DFT results

## hydrogen-covered silicon (001)-2×1 surface with its in-plane lattice parameter changed by −1.5%, reaction SiH4(g) + H* → SiH3* + H2(g) (exchange with a surface group; the molecule's Si atom gives one of its own H atoms to the leaving group, and takes the surface's) at a surface Si atom, 2.29 nm² supercell
ωB97M-V//r2SCAN+rVV10 results
remark: not checked against measurements
adsorption energy prior to reaction, negative for binding: -0.25 eV
E(separated products) − E(separated reactants): -0.09 eV
energy of the adsorbed products relative to the separated reactants, before desorption: -0.14 eV
ΔE_des of the gaseous product: 0.05 eV

## α-cristobalite SiO2(101) with 4.9 single silanols per nm², reaction O-TaCl4* + SiH4 → O-TaHCl3* + SiH3Cl (ligand swap with a co-reactant; following O-H* + TaCl5 → O-TaCl4* + HCl; the grafted Ta is bonded to one O and one OH of the surface), 1.63 nm² cell
rev-vdW-DF2//r2SCAN+rVV10 results
remark: not checked against measurements
adsorption energy prior to reaction, negative for binding: -0.26 eV
E(separated products) − E(separated reactants): 0.58 eV
best-site reaction energy including product desorption, from separated reactants to separated products (best of the sites found): 0.49 eV
energy of the adsorbed products relative to the separated reactants, before desorption: 0.28 eV
ΔE_des of the gaseous product: 0.29 eV